First-principles data

Compound; Space group; Theory; C44 [GPa]; ν_VRH; Longitudinal wave speed cL in a polycrystal [km s⁻¹]; vt (polycrystal) [km s⁻¹]; Debye temperature ΘD from the average sound velocity [K]
Ba2ZrS2Se2; I4/mmm; PET-OMat-S (machine-learned potential); 16.68; 0.288; 4.242; 2.316; 248.4
BaKSF; P4/nmm; PET-MAD-S 1.6 (machine-learned potential); 15.18; 0.295; 3.931; 2.121; 238.8